Calculations on Co7Rh (P-6m2) with PBEsol yield a length of lattice vector a of 5.002 Å and a c-axis lattice parameter of 4.019 Å.

Calculations on substitutional Au on the Rh site in InPdRhY (F-43m) (1/8 substitution) with N12 yield a density of states within about 0.4 eV of the Fermi energy of 0.610 states/eV per atom.

With r²SCAN, we obtain for Mg6STeSe4 (C2/m) (remark: doubtful) a CBM effective mass of 0.30 mₑ.

With LDA, we obtain for the (010) surface of WMoGe2Si2 (Amm2) (6.9 Å film) (remark: doubtful) a density of states within about 0.2 eV of the Fermi energy of 0.675 states/eV per atom.

Calculations on D022 Pd3V (I4/mmm) with r²SCAN (remark: not the ground state) yield a density of states within about 0.2 eV of the Fermi energy of 0.746 states/eV per atom, an average v_F of 3.426 10⁵ m/s, an electron spin polarization in an energy window around E_F of 47.70 % and a maximum atom-resolved spin moment of 1.185 μB.

Calculations on a (110) slab of SnAgSb (F-43m) (7.1 Å thick layer) with HSE06 yield an EA of 4.19 eV.

Calculations on Co4Fe3 (I4/mmm) with MACE-MPA-0 (machine-learned potential) (remark: without LO-TO splitting) yield a highest-frequency Γ mode without LO–TO splitting of 258 cm^-1.

With r²SCAN, we obtain for substitutional As on the Se site (site 3 of 3) in Cd3MgSe3Te (P3m1) (1/12 substitution) a length of lattice vector a of 4.363 Å, a c-axis lattice parameter of 14.43 Å, an average distance from the dopant site to its 4 nearest neighbors of 2.586 Å and a relative change in volume per atom of -0.335 %.

Calculations on As substituting for S (site 1 of 5) in Hf4ZrS10 (C2/m) (5% As) with HSE06+D3(BJ) yield a computed maximum gap around the Fermi energy of 0.800 eV, a computed E_gap (HOMO-LUMO) of 0.000 eV, a net spin magnetisation per cell of 1 μB and a maximum atom-resolved spin moment of 0.284 μB.

With r²SCAN, we obtain for a (010) slab of TiSiO4 (Cmmm) (6.3 Å thick layer) an E_surf of 0.96 J/m2.

Calculations on NaLiSiH6 (P312) with HSE06 yield a computed maximum gap around the Fermi energy of 3.438 eV and a computed E_gap (HOMO-LUMO) of 3.438 eV.

With HSE06, we obtain for a (100) slab of GaIn2Te2Se (I4mm) (6.3 Å thick layer) (remark: doubtful: it includes the strain energy of another functional's geometry) an E_surf of 0.24 J/m2.

Calculations on a (11-20) slab of Ag2PdBa (R-3m) (4.6 Å thick layer) with r²SCAN yield an E_surf of 0.74 J/m2.

Calculations on the (010) surface of MgPdGa (Pnma) (8.3 Å film) with GAM (remark: doubtful) yield a density of states within about 0.2 eV of the Fermi energy of 0.322 states/eV per atom.

With HISS, we obtain for Zr substituting for Sc (8-fold site) in Sc5Si3 (P63/mcm) (1 in 30) a density of states within about 0.4 eV of the Fermi energy of 0.412 states/eV per atom.

With r²SCAN, we obtain for a neutral Sc vacancy (site 2 of 2) in Sc4TiN5 (I4/mmm) (50-atom cell, from the pure elements) a formation enthalpy of 5.79 eV.

Calculations on Ga2Fe5Mn5 (C2/m) with AM05 (remark: doubtful) yield a density of states within about 0.4 eV of the Fermi energy of 0.989 states/eV per atom, an electron spin polarization in an energy window around E_F of 2.54 % and a maximum atom-resolved spin moment of 1.845 μB.

Calculations on MoGeO4 (I41md) with PBEsol yield a magnetic moment of 0.26 μB/atom.

With rVV10, we obtain for a two-dimensional structure of Sn2TaSe6 (C2/m) (1-layer slab) a cleaving energy of 0.37 J/m2.

Calculations on substitutional Nb on the Zr site in Ni4ZrP2 (P42/mnm) (1/4 substitution) with LDA (remark: doubtful: the average over energy may be far from the value at the Fermi level itself, and can even change the other way) yield a density of states within about 0.4 eV of the Fermi energy of 0.708 states/eV per atom.

With HSE06, we obtain for SrRhO6At (P312) a computed direct gap E_g,dir of 2.193 eV.

Calculations on Ir4WMo3Zr4Hf4 (P-43m) with r2SCAN+SOC yield a density of states within about 0.4 eV of the Fermi energy of 0.747 states/eV per atom and an enthalpy of mixing ΔH_mix from the F-43m end members HfZrMoIr and HfZrWIr of 0.441 meV per atom.

With r²SCAN, we obtain for a (100) slab of Au8Co (I4/mmm) (4.3 Å thick layer) (remark: not the ground state; doubtful: the reference from which the result counts may be unsound) an E_surf of 1.12 J/m2.

With mBEEF, we obtain for a two-dimensional structure of Zr3S2Se3Te (Cm) (N = 2 layers) an ionisation energy of 5.60 eV.

Calculations on K2Sn4SeS7 (P1) with r²SCAN yield a formation energy of -0.76 eV per atom.

Calculations on a two-dimensional structure of Pt3HfSe8 (C2/m) (N = 2 layers) with HSE06+D3 yield a cleaving energy of 0.25 J/m2.

Calculations on the (100) surface of TiAl2 (Pmmn) (7.7 Å film) with r²SCAN yield a density of states within about 0.2 eV of the Fermi energy of 0.798 states/eV per atom.

Calculations on substitutional Na on the Zr site (next to 12 Al, 3 Y and 1 Zr) in Al8Zr3Y (P3m1) (1/9 substitution) with PBEsol yield a substitution energy of 1.57 eV.

Calculations on the neutral Pd vacancy (site 2 of 2) in AuPd3Te8 (C2/m) (supercell size: 36 atoms) with r²SCAN yield a density of states within about 0.4 eV of the Fermi energy of 0.489 states/eV per atom.

Calculations on a (010) slab of RuUB4 (Cmmm) (9.3 Å thick layer) with r²SCAN yield an E_surf of 2.89 J/m2.

Calculations on Tl2CuAgCl6 (I4/mmm) with HSE06 yield a density of states within about 0.4 eV of the Fermi energy of 0.147 states/eV per atom.

Calculations on the neutral Sn vacancy (site 2 of 2) in Sn2ZnCd3O8 (Pm) (supercell size: 28 atoms) with r2SCAN+D3(BJ) yield a net spin magnetisation per cell of 4 μB and a maximum atom-resolved spin moment of 0.834 μB.